Calculated properties

BaLa2Ga2SnO8 (P21) by a learned potential, on a structure that the potential relaxed and DFT didn't → volume by a learned potential, on a structure that it relaxed and DFT didn't 15.18 Å³ per atom, formation energy by a learned potential, on a structure that it relaxed and DFT didn't -2.847 eV per atom, energy above rivals by a learned potential, on a structure that it relaxed and DFT didn't 61 meV per atom
Ag2PdPtS4 (C2/m) by a learned potential, on a structure that the potential relaxed and DFT didn't → volume by a learned potential, on a structure that it relaxed and DFT didn't 20.13 Å³ per atom, formation energy by a learned potential, on a structure that it relaxed and DFT didn't -0.231 eV per atom, energy above rivals by a learned potential, on a structure that it relaxed and DFT didn't 55 meV per atom
BiClDy2O4 (P4mm) by a learned potential, on a structure that the potential relaxed and DFT didn't → volume by a learned potential, on a structure that it relaxed and DFT didn't 16.10 Å³ per atom, formation energy by a learned potential, on a structure that it relaxed and DFT didn't -2.920 eV per atom, energy above rivals by a learned potential, on a structure that it relaxed and DFT didn't 42 meV per atom
Ga2N5Zr3 (P3m1) by a learned potential, on a structure that the potential relaxed and DFT didn't → volume by a learned potential, on a structure that it relaxed and DFT didn't 11.88 Å³ per atom, formation energy by a learned potential, on a structure that it relaxed and DFT didn't -1.238 eV per atom, energy above rivals by a learned potential, on a structure that it relaxed and DFT didn't 181 meV per atom